* 4H-SiC [P63mc], Mg on Si's site next to Si on C's site, on the quasi-cubic site of C and the quasi-cubic site of Si, net spin 0 μB at charge 0 and 1 μB at charge -1: r2SCAN meta-GGA (remark: this method missed its lab check) (0/-) charge transition level above the VBM 1.13 eV, (0/-) charge transition level below the CBM 1.48 eV
* third intermediate in the aqueous cleavage of the Si-N bond of Si(NH2)(OH)2-NH2 (a cluster model of silicon nitride) by HF with H3PO4, 3 further explicit waters, etchant at 1 mol/L, its parts already together, associative path; at this point: adduct: B3LYP-D4/C-PCM distance between the central Si and the leaving N 1.945 angstrom, Si–F bond distance (new bond) 1.635 angstrom, angle between the newly bound group and the leaving group at the reaction center 87 deg
* monoclinic ZrO2 [P21/c, No. 14], substitutional F on the O site adjacent to substitutional Ca on the Zr site, charge 0, spin 1/2, on the O site with 3 Zr at a mean 2.09 Å, about C1 symmetry, nucleus: Zr with 7 O at 2.05 to 2.30 Å, 4.03 Å from the atom with the most spin: HSE06 hybrid DFT (remark: this charge is never the stable one; the isotropic part is numerically unsure by about 3 MHz; the isotropic part lacks core polarization) a_iso(⁹¹Zr) -9.32 MHz
* bare Si0.5Ge0.5(001)-2×1, band of the antisymmetric B-H stretch of BH2 bonded to Si (one mode per cell) at the reacting site after the step BH3(g) → BH2* + H* (at the two atoms of one dimer (bare Si and bare Si)), cell area 2.5 nm²: rev-vdW-DF2 (remark: not checked against measurements; the product may have lower forms) infrared intensity per cell for polarization perpendicular to the surface 0.1 km/mol
* alpha-quartz SiO2 [P3221], Ir on Si's site, charge -2, spin 1/2, about C1 symmetry, nucleus: O with 1 Si at 1.58 Å and 1 Ir at 2.03 Å, 2.03 Å from the atom with the most spin: PBEsol on HSE06 geometries (remark: the sign means little, as η is near 1) oxygen-17 quadrupole coupling constant (QCC) 3.38 MHz
* Ni [Fm-3m, No. 225], open ledge with line direction [11-2] on the (111)-oriented surface, obtained from the unreconstructed stepped (243) surface with single-layer steps and 7.3 Å terraces: GGA-PBEsol E_step(unrelaxed) − E_step(relaxed) per step period 97 meV, broken-bond count per step-edge repeat length (terrace contribution subtracted, neighbour cut-off 2.94 Å) 4, repeat distance along the step 4.24 angstrom, step height 2.00 angstrom
* monoclinic HfO2 [P21/c], La on Hf's site next to Nb on Hf's site, charge +1, spin 1/2, about C1 symmetry, nucleus: La with 7 O at 2.30 to 2.42 Å, part of the defect, 4.38 Å from the atom with the most spin: HSE06 hybrid DFT (remark: the isotropic part lacks core polarization) isotropic part of the ¹³⁹La hyperfine tensor 120 MHz, axial component T of the ¹³⁹La A-tensor (A∥ = a_iso + 2T) 38.5 MHz
* HCOOH adsorbed on Ru(10-15) precovered with 1.8 PhEt per nm², 1.69 nm² cell, PhEt: ethylbenzene: RPBE//rev-vdW-DF2 (remark: the same calculation in rev-vdW-DF2 missed its lab check on clean surfaces; an adsorbed state may be short-lived) E_ad (negative = bound) -0.32 eV
* C [Fd-3m], Sb on C's site, charge +1: r²SCAN + T-matrix (remark: not checked against measurements) lowest frequency of resonant phonon scattering, identified from phase shifts, sharp or broad 6.7 THz
* O interstitial in an amorphous In-Ga mixed oxide (In:Ga = 1:5 by moles of metal), site in which it sits as a peroxide ion with charge 0, one O having Ga neighbours at 2.00, 2.02 Å and the other Ga at 1.86 Å plus In at 2.52 Å, Fermi level at E_CBM, μ_O = ½E_tot(O2): HSE06 hybrid DFT (remark: a learned potential made the glass; not checked against measurements, and a related check on crystals missed; one site in one model; includes a lasting rearrangement of the glass) E_f (q = -2) -1.66 eV
* zinc-blende ZnS [F-43m], Al on Zn's site next to interstitial H, charge 0, C3v symmetry, atom: the defect's H, with 1 Al as neighbours: r2SCAN meta-GGA largest wavenumber from the one-atom partial Hessian (rest of the lattice frozen) 1643 cm⁻¹, middle principal Einstein frequency of the atom with the rest of the lattice held fixed 894 cm⁻¹, lowest vibrational wavenumber from the single-atom partial Hessian (all other atoms frozen) 892 cm⁻¹
* reaction MoH2Cp2* → MoH2(cyclo[CCHCHCHCH])(Cp)* + H* on Mo(110) precovered with 6.8 O per nm², surface cell area 1.75 nm²: rev-vdW-DF2 (remark: this method missed its lab check on clean surfaces' barriers; an adsorbate's ring lies on the surface, and has nearly left its metal) intrinsic activation energy of the surface step, from the adsorbed reactant 1.26 eV